Computed values

[r²SCAN+rVV10] SrBiSe2F (#129): formation energy per atom = -1.98 eV per atom
[r2SCAN meta-GGA] NaCrP2S6 (P21/c), (10-1) surface: specific surface energy = 0.08 J m⁻²
[r2SCAN meta-GGA] Th3In2C (#213): shear modulus = 27 GPa, modulus of elasticity = 74 GPa
[r2SCAN meta-GGA] ErLuIn (#194): formation energy per atom = -0.44 eV per atom